Q: What does r²SCAN with HSE06 band edges give for Hf-site Ir in ferroelectric orthorhombic HfO2?
A: The lowest stable defect charge state is -5 e.

Q: What does PBEsol on HSE06 geometries give for Au on Si's site in 4H-SiC in P63mc (4H polytype, charge -1, spin 1, on the hexagonal site of Si, about Cs symmetry, nucleus: C with 4 Si at 1.87 to 1.89 Å, 4.78 Å from the atom with the most spin, mean of 4 alike) (remark: the ground state is unsure)?
A: The carbon-13 contact hyperfine coupling is 6.94 MHz, the b(¹³C) (where A∥ = a + 2b) is 2.38 MHz and the net spin within the atom's Voronoi cell is 0.043 electrons.

Task: estimate the DFT-HSE06 result for a Si–Hf defect pair (Si_Al–Hf_Al) in theta-Al2O3 in C2/m, monoclinic (charge -1, spin 1/2, on the Al site with 4 O at a mean 1.77 Å and the Al site with 6 O at a mean 1.93 Å, about Cs symmetry, nucleus: O with 3 Al at 1.78 to 1.82 Å, 3.31 Å from the atom with the most spin).
Answer: principal component of A(¹⁷O) with the smallest absolute value -94.6 MHz, oxygen-17 hyperfine interaction tensor eigenvalue with the middle absolute value -95.5 MHz, ¹⁷O A-tensor eigenvalue of largest magnitude -127 MHz and core-polarisation term of the isotropic ¹⁷O HFCC 6.63 MHz

Q: What does RPBE on PBEsol geometries give for S_Ag at the 1/2⟨110⟩ edge dislocation in Ag in Fm-3m, cubic (Burgers vector 1/2⟨110⟩, line along ⟨112⟩, glide plane (111), one defect per 9.9 Å of line) (remark: the same calculation in r2SCAN missed its lab check)?
A: The E_b to the dislocation, positive if attractive is 0.17 eV.

Q: What does ωB97X-D3(BJ) give for gaseous Mo((CH3)3CNH)((CH3)3CN)(NH2NH)Cl2?
A: The electric dipole magnitude is 6.78 D.

Task: estimate the LAK on r²SCAN geometries result for an O atom (bonded to 2 In and 2 Zn; 3.41 Å from the defect) at an O vacancy holding one H (charge -1; as H on metal; the missing O was bonded to 1 In and 2 Zn; nearest metals Zn at 1.7 Å, Zn at 1.9 Å, In at 2.1 Å, Zn at 3.3 Å and Zn at 3.5 Å) in indium zinc oxide (amorphous, 1 In per 1 Zn) (remark: such values missed their lab check; a learned potential made the glass; it may ionize in a larger cell; metals trap two of the electrons, and in HSE06 such forms are almost never as stable as charge +1).
Answer: nuclear quadrupole coupling constant C_Q of ¹⁷O -0.99 MHz

Task: estimate the ωB97M-V/SMD//B3LYP-D4 with no outer waters and a literature proton hydration energy result for the electrode reaction [Ce(H3SiO4)(H2O)7]³⁺ + e⁻ ⇄ [Ce(H3SiO4)(H2O)7]²⁺ (aqueous) (ligand, in any protonation state: silicate) (remark: this method missed its lab check; the method's mean absolute error on like measurements is 0.49 V).
Answer: standard potential E° vs. SHE 2.15 V

Q: What does HSE06-D3(BJ)//r²SCAN+rVV10 give for the reaction N-H* + Ti(OiPr)4 → N-Ti(OiPr)3* + iPrOH (first ligand exchange) on AlN(10-10), with one NH2 on each top Al and one H on each top N (0.93 nm² cell) (remark: r2SCAN+rVV10 missed its lab check on barriers)?
A: The maximum rise in energy from any state to a later one on the full reaction and desorption profile is 1.07 eV.

Q: What does DFT-r2SCAN give for Ir-site Hf in IrO2 in P4_2/mnm, tetragonal?
A: The Hf Bader charge is 2.73 e, the local magnetic moment on Hf is 0 Bohr magnetons, the Ω_rel is 5.9 Å^3 and the nearest Hf–O separation is 2.03 Å.

Task: estimate the G0W0@ωB97X-D3(BJ)//ωB97X-D3(BJ) result for gaseous MoCl3(PMe3) (name: trichloro(trimethylphosphine)molybdenum) (remark: not checked against measurements; a ground state's spin is unsure).
Answer: binding energy of occupied level 19, counted from the highest, with levels of like energy grouped 16.3 eV, binding energy of occupied level 20, counted from the highest, with levels of like energy grouped 18.9 eV, binding energy of occupied level 21, counted from the highest, with levels of like energy grouped 23.5 eV, binding energy of occupied level 22, counted from the highest, with levels of like energy grouped 23.6 eV, binding energy of occupied level 23, counted from the highest, with levels of like energy grouped 24.0 eV and binding energy of occupied level 24, counted from the highest, with levels of like energy grouped 25.5 eV

Q: What does RPBE on rescaled r²SCAN geometries give for the substitutional-interstitial V-O pair (V on the Cu site) in Cu in Fm-3m, cubic (108-site supercell, 4.09 Å apart, sharing 1 host neighbour, O beside 6 Cu) (remark: not checked against measurements)?
A: The binding energy of the complex (positive if association is favoured) is 0.035 eV.

Task: estimate the PBEsol at r²SCAN's lattice result for a Li–Cl defect pair (Li_Zn–Cl_Se) in cubic ZnSe (charge 0, C3v symmetry, local vibrational mode: the highest of 2, 2-fold degenerate).
Answer: harmonic mode frequency ω (64-site supercell, Brillouin zone sampled at one point) 354 cm^-1

Task: estimate the LAK on r²SCAN geometries result for an O atom (bonded to 3 Ga; 2.94 Å from the defect) at an O vacancy (charge 0; the missing O was bonded to 3 Ga; nearest metals Ga at 1.6 Å, Ga at 1.7 Å, Ga at 1.8 Å, Ga at 3.2 Å and Ga at 3.4 Å) in amorphous Ga2O3 (remark: such values missed their lab check; a learned potential made the glass).
Answer: nuclear quadrupole coupling constant C_Q of ¹⁷O 4.77 MHz

Task: estimate the harmonic transition-state theory on rev-vdW-DF2 result for the reaction H2O* + O* → 2 OH* on Al/Co-terminated CoAl(110) precovered with 6.6 AlCl per nm² (0.91 nm² cell) (remark: this method missed its lab check on clean surfaces' barriers; an adsorbed state may be short-lived).
Answer: log10 of the forward reaction rate per site in s⁻¹ at unit coverages and 200 °C 11.3, log10 of the forward reaction rate per site in s⁻¹ at unit coverages and 300 °C 11.4 and log10 of the forward reaction rate per site in s⁻¹ at unit coverages and 400 °C 11.5

Task: estimate the DFT-r2SCAN result for a Ga atom (bonded to 4 O; 3.80 Å from the defect) at an O vacancy (charge +2; the missing O was bonded to 2 Ga and 1 Zn; nearest metals Ga at 1.6 Å, Ga at 2.4 Å, Zn at 2.7 Å, Ga at 3.0 Å and Ga at 3.5 Å) in amorphous 1:4:1 indium-gallium-zinc oxide (remark: not checked against measurements; a learned potential made the glass; includes a lasting rearrangement of the glass; without the cell's charged background, about 0.2 eV higher per unit of positive charge; with the core hole its sign may differ).
Answer: ΔE_B(Ga 1s, initial state) with respect to the pristine-film Ga average 0.12 eV and initial-state Ga 1s core-level shift (CLS) from the same atom's binding energy in the pristine structure -0.04 eV

Q: What does RPBE give for S substituting for Cu at the (101)[010] symmetric tilt grain boundary in θ-CuAl2 (1.08 solute atoms per nm²) (remark: not checked against measurements; a lower structure of the clean boundary exists)?
A: The E_seg at the most stable site vs. the same site type in bulk CuAl2 (negative if bound) is -0.52 eV.